SiCl2(ads) → SiCl(ads) + Cl(ads) on the Ru(0001) surface by non-spin-polarized r2SCAN+rVV10//rev-vdW-DF2 (remark: the same calculation in rev-vdW-DF2 missed its lab check; these minima needn't be the lowest) → forward barrier from the local minimum just before the transition state 0.079 eV, reverse barrier from the local minimum just after the transition state 0.871 eV
*RhCl(CO)2 + *B → *Rh(CO)2 + *BCl on Rh(211) by non-spin-polarized r2SCAN+rVV10//rev-vdW-DF2 in VASP (remark: the same calculation in rev-vdW-DF2 missed its lab check; these minima needn't be the lowest) → forward barrier from the local minimum just before the transition state 0.341 eV, reverse barrier from the local minimum just after the transition state 0.061 eV